Calculated properties

r2SCAN+D3(BJ) run on TiAgCuFr2Te4 in C222, no. 21 finished: ΔH_f = -0.82 eV per atom
DFT (PBEsol) run on Cs5AuI4 in I4/mmm finished: ΔH_f = -1.38 eV per atom